{"formula": "InAl4BAs6", "sg": "P3m1, No. 156", "xc": "GFN1-xTB (tight binding)", "remark": "without LO-TO splitting", "highest optical phonon frequency at Γ [cm⁻¹]": 605}
{"formula": "Ba4CuNiF12", "sg": "C2/m, No. 12", "xc": "SevenNet-l3i5 (machine-learned potential)", "remark": "without LO-TO splitting", "highest optical phonon frequency at Γ [cm⁻¹]": 519}
{"formula": "BeCu3Te4", "sg": "P-43m, No. 215", "xc": "HSE03+SOC", "remark": "without LO-TO splitting", "highest optical phonon frequency at Γ [cm⁻¹]": 463}
{"formula": "LaIrGa2", "sg": "Cmcm", "xc": "PET-MAD-S 1.6 (machine-learned potential)", "remark": "without LO-TO splitting", "highest optical phonon frequency at Γ [cm⁻¹]": 200}
{"formula": "C2Cl16Si6", "sg": "P-1, No. 2", "case": "at 3 GPa", "xc": "rVV10", "remark": "without LO-TO splitting", "highest optical phonon frequency at Γ [cm⁻¹]": 856}
{"formula": "Mo2Ag2CoAl3", "sg": "P4mm, No. 99", "xc": "PET-OMat-S (machine-learned potential)", "remark": "without LO-TO splitting", "highest optical phonon frequency at Γ [cm⁻¹]": 368}
{"formula": "Ga2AsTe", "sg": "P6_3/mmc, No. 194", "xc": "MACE-MPA-0 (machine-learned potential)", "remark": "without LO-TO splitting", "highest optical phonon frequency at Γ [cm⁻¹]": 151}
{"formula": "HgMg3Se2Te2", "sg": "R3m, No. 160", "xc": "MACE-MPA-0 (machine-learned potential)", "remark": "without LO-TO splitting", "highest optical phonon frequency at Γ [cm⁻¹]": 276}
{"formula": "Sr2ZrPd3Sb4", "sg": "P-4m2", "xc": "MACE-MPA-0 (machine-learned potential)", "remark": "without LO-TO splitting", "highest optical phonon frequency at Γ [cm⁻¹]": 171}
{"formula": "Au2Ni2SnBi", "sg": "Cmcm, No. 63", "xc": "PET-OMat-S (machine-learned potential)", "remark": "without LO-TO splitting", "highest optical phonon frequency at Γ [cm⁻¹]": 202}
{"formula": "PaRu2In", "sg": "Fm-3m, No. 225", "case": "+0.8% biaxial strain in the (001) plane", "xc": "DFT (PBEsol)", "remark": "without LO-TO splitting", "highest optical phonon frequency at Γ [cm⁻¹]": 166}
{"formula": "VWTa2C4", "sg": "R-3m, No. 166", "xc": "MACE-MPA-0 (machine-learned potential)", "remark": "without LO-TO splitting", "highest optical phonon frequency at Γ [cm⁻¹]": 636}